Computed values

| compound | symmetry | case | method | remark | result |
|---|---|---|---|---|---|
| Co | P63/mmc | cleavage through a sheet of Ru on Co sites in the (0001) plane, 4.78 Ru per nm² or 1 per 4 primitive cells of the plane, neutral cell, cut between atomic planes 1.98 Å apart | r²SCAN on rescaled PBEsol geometries | not checked against measurements | change in work of separation per Ru solute atom vs. the undoped crystal, without surface relaxation -0.13 eV; σ_max of the rigid traction–separation curve (estimated at the PBEsol peak position) 33.7 GPa; relative change in cohesive strength vs. the pure crystal (estimated at the separation where the PBEsol traction peaks) -2.8 % |
| gaseous RuO2(OH) | - | name: hydroxodioxoruthenium | B2GP-PLYP-D3(BJ)//ωB97X-D3(BJ) | - | electronic energy of the quartet relative to the doublet 0.94 eV |